Task: estimate the PBEsol result for Mn2Y2O3S3 [P-4m2] (remark: doubtful).
Answer: spin polarisation in the vicinity of the Fermi level -11.28 %

Task: estimate the HSE06@PBE result for YLaO3 [P3m1] (uniaxial strain ∥ [0001]: +2%) (remark: doubtful).
Answer: calculated electronic band gap 5.87 eV

Task: estimate the r²SCAN result for ZrHfO4 [Pc] (at a pressure of 4 GPa) (remark: doubtful).
Answer: directionally averaged hole effective mass (harmonic mean) 3.130 m0

Task: estimate the PBE result for WSnO5 [Pmn21] ((001) in-plane biaxial strain of -3%).
Answer: CBM effective mass 0.44 m0

Task: estimate the LDA result for ScGeSe2I [I-4m2] ((001) in-plane biaxial strain of -2.4%).
Answer: calculated electronic band gap 0.69 eV

Q: What does PET-OMAD-S+D3(BJ) (machine-learned potential) give for scheelite-type CaSeO4?
A: The V/N is 12.0 A^3/atom.

Q: What does SevenNet-l3i5 (machine-learned potential) give for Fe2Mo2NbSc [Imm2] (+1% strain along the [010] axis, no transverse cell relaxation)?
A: The energy relative to the unstrained structure is 1.056 meV per atom and the uniaxial tensile stress (negative in compression) is 2.174 GPa.

Task: estimate the PET-OMAD-S (machine-learned potential) result for V4NbSi3 [I4/mcm].
Answer: V/N 13.4 A^3/atom

Q: What does r²SCAN give for Ni3Co3Fe2 [P-4m2]?
A: The net magnetic moment μ is 1.60 μB per atom.

Q: What does PBE give for TiHfO4 [P21/m] ((010) in-plane biaxial strain of -2.4%) (remark: doubtful)?
A: The directionally averaged hole effective mass (harmonic mean) is 1.835 m0.

Task: estimate the PBEsol result for VTaCN [P31m].
Answer: V/N 9.9 A^3/atom

Q: What does SevenNet-0 (machine-learned potential) give for GaPt8Lu2Sb [R3m]?
A: The V/N is 18.4 A^3/atom.

Task: estimate the r²SCAN result for Mg2GeSiN4 [Pc].
Answer: lattice constant a 5.078 angstrom, lattice parameter b 5.384 angstrom, lattice parameter c 8.255 angstrom, theoretical density 3.826 g cm⁻³, nearest-neighbor distance averaged over all atoms 1.838 angstrom and β angle of the conventional unit cell 127.8 degrees

Task: estimate the r²SCAN result for Al4Ni3Co [R3].
Answer: density of states at the Fermi level 0.672 states/eV per atom

Task: estimate the PBEsol result for LiNbO3-type FeInO3 [R3c] ((11-20) in-plane biaxial strain of +2%) (remark: not the ground state; doubtful).
Answer: energy relative to the unstrained structure 5.246 meV per atom and average in-plane normal stress (+ tensile, − compressive) 3.843 GPa

Task: estimate the PW91 result for Ti2Zr2Si3Ge [Pm] ((100) in-plane biaxial strain of +2.4%).
Answer: near-Fermi-level density of states (DOS, window half-width ≈ 0.2 eV) 0.396 states/eV per atom